Simulation summary

ordered ZnTe0.5S0.5 (#1) / rVV10 / enthalpy of formation -0.52 eV/atom
Ru3Sc2Sn (#65) / rev-vdW-DF2 / V/N 16.2 A^3/atom
Al5RhTi (#123) / r2SCAN / D(E) averaged from about 0.2 eV below to about 0.2 eV above E_F 0.352 states/eV per atom
SrSb2Sc2O7 (R32) / PBEsol / V/N 18.2 A^3/atom
SiTa2 (#140), (001) biaxial strain, ε_∥ = +3%, ε_⊥ = 0 / PBEsol / D(E) averaged from about 0.2 eV below to about 0.2 eV above E_F 0.573 states/eV per atom / energy relative to the unstrained structure 43.99 meV/atom / mean in-plane stress σ_∥ (positive = tensile) 13.98 GPa
Ru3Ti (#194) / MACE-MPA-0 (machine-learned potential) (remark: without LO-TO splitting) / ω_max(Γ) 179 cm^-1
Al4O10SnTi (#38) / HSE06 / enthalpy of formation -2.84 eV/atom
TiTeSe2S2 (P-1), +3.6% biaxial strain in the (100) plane / HSE03 / calculated minimum direct band gap 0.623 eV